When monolayer SnTe in the SnS structure (ε_biaxial = -2%, optimised from a polar initial guess) is calculated with r2SCAN+rVV10 (remark: not checked against measurements), the distance from 5-fold coordinated tin to the nearest tellurium atom is 2.90 Å and the longest Sn-Te distance for 5-coordinate Sn is 3.24 Å.